Calculated properties

Calculations on a neutral In-on-Ge antisite in Cd1 Ge1 In2 O6 [R3] (40-atom cell) with HLE17 yield a net magnetic moment of the simulation cell (spin only) of 0.999 μ_B and a maximum site-projected spin moment of 0.100 μ_B.
With DFT (PBEsol), we obtain for Sn substituting for Sc in Sc6MoO12 [R-3] (1 in 18) a net magnetic moment of the simulation cell (spin only) of 1 μ_B and a maximum site-projected spin moment of 0.399 μ_B.